## TiZn2 (P6_3/mmc, no. 194), at the lattice parameters of MgZn2
TPSS results
remark: doubtful
density of states within about 0.4 eV of the Fermi level: 1.159 states/eV per atom

## Ge3NbO8 (P-4m2, no. 115)
WC results
remark: doubtful
density of states within about 0.4 eV of the Fermi level: 0.205 states/eV per atom

## NbSnBi (Cc, no. 9)
SCAN results
density of states within about 0.4 eV of the Fermi level: 0.403 states/eV per atom

## Nb4InC3 (P6_3/mmc, no. 194), uniaxial [0001] strain of +1.6%
vdW-DF2 results
density of states within about 0.4 eV of the Fermi level: 0.274 states/eV per atom

## Ti2TaNbB8 (Pmmm, no. 47)
PBE results
density of states within about 0.4 eV of the Fermi level: 0.249 states/eV per atom

## Nb2S3Se (P3m1, no. 156)
LDA results
remark: doubtful
density of states within about 0.4 eV of the Fermi level: 0.691 states/eV per atom

## Pt3CoNi8 (Pmmm, no. 47), at the lattice parameters of Fe3CoNi8
PBEsol results
density of states within about 0.4 eV of the Fermi level: 1.357 states/eV per atom
spin polarisation near the Fermi level: -43.70 %
largest spin moment on one atom: 1.636 μB

## SbB2N3 (Amm2, no. 38), at the lattice parameters of AlB2N3
rev-vdW-DF2 results
density of states within about 0.4 eV of the Fermi level: 0.404 states/eV per atom

## Li2Fe3NbO8 (R-3m, no. 166)
PBE results
remark: not the ground state; doubtful
density of states within about 0.4 eV of the Fermi level: 0.445 states/eV per atom

## Hf3Nb2WN6 (Cmmm, no. 65), pressure: 20 GPa
r²SCAN results
density of states within about 0.4 eV of the Fermi level: 0.392 states/eV per atom

## ZrTi9Ge6 (Amm2, no. 38), (010) in-plane biaxial strain of +0.8%
PBE results
density of states within about 0.4 eV of the Fermi level: 0.772 states/eV per atom
energy relative to the unstrained cell: 1.625 meV/atom
mean in-plane stress, positive in tension: 1.900 GPa

## Ge3Si3Sb8 (Pm, no. 6)
LDA results
remark: doubtful
density of states within about 0.4 eV of the Fermi level: 0.318 states/eV per atom

## Ti5MoN6 (C2/m), -1.2% uniaxial strain along [001]
SCAN results
density of states within about 0.4 eV of the Fermi level: 0.423 states/eV per atom

## ZrTi6N7 (R-3m, no. 166), pressure: 20 GPa
LDA results
density of states within about 0.4 eV of the Fermi level: 0.381 states/eV per atom

## ZrVTa2Ti2C6 (P3m1, no. 156), (0001) in-plane biaxial strain of -3%
rSCAN results
density of states within about 0.4 eV of the Fermi level: 0.281 states/eV per atom

## IrCu3Al8 (C222, no. 21), (010) in-plane biaxial strain of -1.5%
PBE results
density of states within about 0.4 eV of the Fermi level: 0.369 states/eV per atom
mean in-plane stress, positive in tension: -3.396 GPa